DFT results

Within transition-state theory on rev-vdW-DF2//r2SCAN+rVV10, H2 adsorbed on a-HfO2 (6.7 OH/nm²) bearing O-Co(C5H5)* formed by O-H* + Cp2Co → O-Co(C5H5)* + CpH (1.19 nm² supercell) (remark: not checked against measurements; one patch of a glass that a learned potential made; the precursor's own reaction is doubtful; the reference surface relaxed to a lower form) is found to have a log10 of the rate coefficient for molecular desorption in s⁻¹ at 150 °C of 12.8, a log10 of the rate coefficient for molecular desorption in s⁻¹ at 250 °C of 12.7, a log10 of the rate coefficient for molecular desorption in s⁻¹ at 350 °C of 12.7 and a log10 of the rate coefficient for molecular desorption in s⁻¹ at 450 °C of 12.6.

Si2Cl6 adsorbed on a full inhibitor layer of butanethiol (bound by BuSH → C4H9S* + ½ H2; 5.6 per nm²), less one molecule per cell, on pristine TiN(100) (1.78 nm² supercell) was studied in r2SCAN+rVV10 (remark: the reference layer relaxed to a lower form), where its d_min(Cl_molecule–H_inhibitor) equals 2.87 Å, its height of the precursor Si atom above the topmost heavy atom of the undisturbed layer equals 3.1 Å and its net Bader charge of the adsorbed molecule equals 0.01 e.